compound, symmetry, case, theory, result
TaBaP2, R-3m, -, PET-OMat-S (machine-learned potential), heat of formation -0.76 eV/atom
In2Sr3O6, I4/mmm, under biaxial strain of -1.5% in the (001) plane, r2SCAN, electron effective mass 0.33 m_e